First-principles data

With DFT-HSE06, we obtain for an O-for-N substitution (next to 2 Fe) in actinium iron nitride (Ac2FeN3) (space group Immm) (substitution level 1/18) a theoretical widest DOS gap near the Fermi level E_F of 0.691 eV and a theoretical gap between the highest occupied and lowest unoccupied levels of 0.000 eV.
Calculations on indium monobismuthide(101) (space group P4/nmm) (6.9 Å thin film) with DFT-r2SCAN yield an E_vac − E_F of 4.08 eV.
Calculations on cobalt aluminum germanide (CoAlGe) (space group P4/nmm) with DFT-r2SCAN yield a mean density of states in a window of roughly ±0.4 eV centred on E_F of 0.361 states/eV per atom, a spin polarization near the Fermi level of 18.09 % and a max. atomic spin moment m_s of 0.662 μ_B.
Calculations on a neutral vacancy on the La sublattice (15-fold site) in lanthanum aluminum silicide (La2AlSi) (space group Pmc2_1) (periodic cell with 32 atoms) with HISS yield a mean density of states in a window of roughly ±0.4 eV centred on E_F of 0.651 states/eV per atom.
With N12, we obtain for the (11-20) facet of strontium copper germanide (SrCuGe) (space group P6_3/mmc) (8.3 Å thin film) a theoretical band gap of 0.00 eV.
With DFT-HSE06, we obtain for the (11-20) facet of yttrium indium tin carbide (Y4InSnC2) (space group P-6m2) (5.4 Å thin film) (remark: doubtful: it includes the strain energy of another functional's geometry) a surface formation energy of 1.26 J/m^2.
Calculations on a neutral P-on-In antisite (site 1 of 3) in indium gallium phosphide (In7GaP8) (space group Fmm2) (periodic cell with 32 atoms) with AM05 (remark: doubtful) yield a M_tot per cell of 0.166 μ_B and a max. atomic spin moment m_s of 0.020 μ_B.
Calculations on RuRhGa2 (space group P4/mmm) with r2SCAN+SOC yield a mean density of states in a window of roughly ±0.4 eV centred on E_F of 0.390 states/eV per atom.
With DFT-HSE06, we obtain for a neutral vacancy on the Ti sublattice in hafnium titanium antimonide (HfTiSb) (space group P4/nmm) (periodic cell with 24 atoms) a mean density of states in a window of roughly ±0.4 eV centred on E_F of 0.463 states/eV per atom.
Calculations on Ru substituting for Rh in KRhTe2 (space group P-3m1) (1 in 9) with DFT-r2SCAN yield a M_tot per cell of 1 μ_B and a max. atomic spin moment m_s of 0.492 μ_B.
Calculations on a neutral vacancy on the La sublattice (next to 2 N) in La4NP2Bi (space group Cmcm) (32 atoms per supercell, pure elements as reference) with DFT-PBEsol (remark: doubtful: it relaxed to a cell whose proportions differ from the given one's by over 8%) yield an E_f of 5.92 eV.
Calculations on tin lead cadmium sulfide (SnPb2CdS4) (space group P4/mmm) with LAK (remark: doubtful: it includes the strain energy of another functional's geometry) yield a mixing energy relative to Sn3CdS4 and Pb3CdS4 in the Pm-3m structure of 2.069 meV/atom.
With PET-MAD-S 1.6 (machine-learned potential), we obtain for the (0001) facet of ScPt2Zn2Ga2 intermetallic (space group R-3m) (6.9 Å thin film) a surface formation energy of 1.28 J/m^2.
With MACE-MPA-0 (machine-learned potential), we obtain for a neutral Ti-on-Ni antisite in titanium nickel germanide (TiNiGe) (space group P4/nmm) (24 atoms per supercell, pure elements as reference) an E_f of 0.45 eV.
With PET-OMat-S (machine-learned potential), we obtain for Tl2PdClBr3 (space group Amm2) a G_H of 5.52 GPa, a Hill Young's modulus E_H of 14.32 GPa, a Voigt-Reuss-Hill Poisson ratio ν_VRH of 0.297, a polycrystalline longitudinal sound velocity of 1.908 km s⁻¹, a polycrystalline transverse sound velocity of 1.025 km s⁻¹ and a Θ_D (elastic) of 103.5 K.
With OFR2, we obtain for a Hf-for-Ta substitution (site 2 of 2) in TaSi2C3 (space group Cm) (substitution level 1/6) (remark: doubtful: it includes the strain energy of another functional's geometry) a substitutional energy of -0.85 eV.